a-InGaZnO4 model prepared by cooling at 270 K/ps, Zn atom (bonded to 4 O; 3.74 Å from the defect) at an O vacancy (charge +2; the missing O was bonded to 1 In and 2 Zn; nearest metals Zn at 1.9 Å, Zn at 2.3 Å, In at 2.4 Å, Zn at 3.3 Å and In at 3.3 Å); r2SCAN (remark: not checked against measurements; a learned potential made the glass; without the cell's charged background, about 0.2 eV higher per unit of positive charge; with the core hole its sign may differ); initial-state zinc 1s core-electron binding energy minus its mean value in the film without defects -0.10 eV; defect-induced initial-state shift in the Zn 1s binding energy of the same atom 0.06 eV